Simulation summary

- a-InZnO (In:Zn = 5:1), O atom (bonded to 3 In and 1 Zn; 3.71 Å from the defect) at interstitial H (charge +1; as a hydroxyl; nearest metals In at 2.6 Å, In at 2.7 Å, In at 2.8 Å, In at 2.9 Å and In at 3.1 Å): r²SCAN (remark: such values missed their lab check; a learned potential made the glass) ¹⁷O NMR quadrupolar coupling parameter C_Q 3.14 MHz, EFG asymmetry parameter η 0.32
- a-GaZnO (Ga:Zn = 2:1), O atom (bonded to 2 Ga and 1 Zn; 2.77 Å from the defect) at interstitial H (charge -1; as a hydroxyl; nearest metals Zn at 2.3 Å, Ga at 2.4 Å, Zn at 2.9 Å, Ga at 2.9 Å and Ga at 3.1 Å): HSE06 on r2SCAN geometries (remark: such values missed their lab check; a learned potential made the glass; metals trap two of the electrons; includes a lasting rearrangement of the glass) ¹⁷O NMR quadrupolar coupling parameter C_Q 5.23 MHz
- a-InGaZnO (In:Ga:Zn = 2:1:1), O atom (bonded to 2 In, 1 Ga and 1 Zn; 3.33 Å from the defect) at an O vacancy with one H 3.4 Å away (charge -1; as H on metal; the missing O was bonded to 3 In and 1 Zn; the metals nearest to the vacant site are Ga at 1.6 Å, In at 1.7 Å, In at 2.4 Å, Zn at 3.0 Å and In at 3.6 Å): HSE06 on r2SCAN geometries (remark: such values missed their lab check; a learned potential made the glass; metals trap two of the electrons, and in HSE06 such forms are almost never as stable as charge +1) ¹⁷O NMR quadrupolar coupling parameter C_Q -1.29 MHz
- InGaZnO4 in the amorphous state, O atom (bonded to 2 In and 1 Ga; 3.06 Å from the defect) at an O vacancy with one H 3.5 Å away (charge -1; as H on metal; the missing O was bonded to 3 In and 1 Ga; the metals nearest to the vacant site are In at 1.6 Å, In at 1.8 Å, In at 2.2 Å, Zn at 3.5 Å and Ga at 3.6 Å): r²SCAN (remark: such values missed their lab check; a learned potential made the glass; metals trap two of the electrons, and in HSE06 such forms are almost never as stable as charge +1) ¹⁷O NMR quadrupolar coupling parameter C_Q 4.49 MHz, EFG asymmetry parameter η 0.42
- a-InGaZnO (In:Ga:Zn = 1:3:2), O atom (bonded to 1 In, 1 Ga and 2 Zn; 3.08 Å from the defect) at an O vacancy (charge +2; the missing O was bonded to 2 In and 1 Ga; nearest metals In at 2.2 Å, Ga at 2.8 Å, In at 3.0 Å, Zn at 3.2 Å and Ga at 3.3 Å): HSE06 on r2SCAN geometries (remark: such values missed their lab check; a learned potential made the glass) ¹⁷O NMR quadrupolar coupling parameter C_Q 3.66 MHz
- a-GaZnO (Ga:Zn = 1:2), O atom (bonded to 4 Zn; 3.88 Å from the defect) at interstitial H (charge +1; as a hydroxyl; nearest metals Zn at 2.3 Å, Zn at 2.4 Å, Ga at 2.6 Å, Zn at 2.7 Å and Zn at 3.1 Å): LAK on r2SCAN geometries (remark: such values missed their lab check; a learned potential made the glass; includes a lasting rearrangement of the glass) ¹⁷O NMR quadrupolar coupling parameter C_Q -2.52 MHz
- a-InGaO (In:Ga = 3:1), O atom (bonded to 3 In and 1 Ga at 1.94 to 2.34 Å), quenched structure 8, no defects: LAK on r2SCAN geometries (remark: such values missed their lab check; a learned potential made the glass) ¹⁷O NMR quadrupolar coupling parameter C_Q 2.63 MHz
- a-InGaZnO (In:Ga:Zn = 1:4:1), O atom (bonded to 3 Ga at 1.89 to 1.90 Å), quenched structure 5, no defects: r2SCAN with semicore states (remark: such values missed their lab check; a learned potential made the glass) ¹⁷O NMR quadrupolar coupling parameter C_Q 6.03 MHz
- amorphous In-Ga-Zn oxide (In:Ga:Zn = 2:1:3), O atom (bonded to 2 Ga and 2 Zn; 2.57 Å from the defect) at an O vacancy (charge +2; the missing O was bonded to 1 In, 1 Ga and 2 Zn; nearest metals Zn at 2.1 Å, Zn at 2.3 Å, In at 2.4 Å, Ga at 2.4 Å and Zn at 3.3 Å): r²SCAN (remark: such values missed their lab check; a learned potential made the glass) ¹⁷O NMR quadrupolar coupling parameter C_Q -3.34 MHz, EFG asymmetry parameter η 0.80
- a-InGaZnO (In:Ga:Zn = 3:2:1), O atom (bonded to 4 In; 3.26 Å from the defect) at interstitial H (charge -1; as a hydroxyl; nearest metals Ga at 2.6 Å, Ga at 2.6 Å, In at 2.6 Å, Ga at 2.6 Å and In at 2.7 Å): LAK on r2SCAN geometries (remark: such values missed their lab check; a learned potential made the glass; it may ionize in a larger cell; metals trap two of the electrons, and in HSE06 such forms are almost never as stable as charge +1) ¹⁷O NMR quadrupolar coupling parameter C_Q 1.53 MHz
- a-InGaZnO (In:Ga:Zn = 2:3:1), O atom (bonded to 2 In and 2 Ga at 1.88 to 2.29 Å), quenched structure 5, no defects: r2SCAN with semicore states (remark: such values missed their lab check; a learned potential made the glass) ¹⁷O NMR quadrupolar coupling parameter C_Q -2.70 MHz
- a-GaZnO (Ga:Zn = 5:1), O atom (bonded to 2 Ga and 1 Zn; 3.25 Å from the defect) at interstitial H (charge +1; as a hydroxyl; nearest metals Ga at 2.5 Å, Ga at 2.6 Å, Ga at 3.1 Å, Ga at 3.4 Å and Ga at 3.5 Å): HSE06 on r2SCAN geometries (remark: such values missed their lab check; a learned potential made the glass; the sign means little, as η is near 1) ¹⁷O NMR quadrupolar coupling parameter C_Q 5.37 MHz
- a-InZnO (In:Zn = 1:1), O atom (bonded to 1 In and 3 Zn; 3.48 Å from the defect) at an O vacancy (charge +2; the missing O was bonded to 2 In and 2 Zn; nearest metals In at 2.4 Å, In at 2.7 Å, Zn at 2.7 Å, Zn at 2.7 Å and Zn at 2.7 Å): HSE06 on r2SCAN geometries (remark: such values missed their lab check; a learned potential made the glass; the sign means little, as η is near 1) ¹⁷O NMR quadrupolar coupling parameter C_Q 3.46 MHz
- a-InGaZnO (In:Ga:Zn = 3:1:2), O atom (bonded to 4 In; 3.18 Å from the defect) at interstitial H (charge -1; as a hydroxyl; nearest metals Zn at 2.6 Å, In at 2.8 Å, Ga at 2.8 Å, In at 2.8 Å and Zn at 2.9 Å): r²SCAN (remark: such values missed their lab check; a learned potential made the glass; it may ionize in a larger cell; metals trap two of the electrons, and in HSE06 such forms are almost never as stable as charge +1) ¹⁷O NMR quadrupolar coupling parameter C_Q 3.45 MHz, EFG asymmetry parameter η 0.55
- a-InZnO (In:Zn = 1:3), O atom (bonded to 3 Zn; 3.11 Å from the defect) at an O vacancy (charge +2; the missing O was bonded to 2 In and 1 Zn; nearest metals In at 2.4 Å, In at 2.4 Å, Zn at 2.7 Å, Zn at 3.0 Å and Zn at 3.4 Å): r²SCAN (remark: such values missed their lab check; a learned potential made the glass) ¹⁷O NMR quadrupolar coupling parameter C_Q 4.69 MHz, EFG asymmetry parameter η 0.48
- amorphous In-Ga-Zn oxide (In:Ga:Zn = 1:2:1), O atom (bonded to 1 In and 2 Ga; 2.88 Å from the defect) at an O vacancy holding one H (charge +1; as H on metal; the missing O was bonded to 1 In and 2 Ga; nearest metals Ga at 1.8 Å, In at 2.3 Å, Zn at 2.8 Å, Zn at 2.8 Å and Zn at 3.1 Å): r²SCAN (remark: such values missed their lab check; a learned potential made the glass) ¹⁷O NMR quadrupolar coupling parameter C_Q 6.03 MHz, EFG asymmetry parameter η 0.41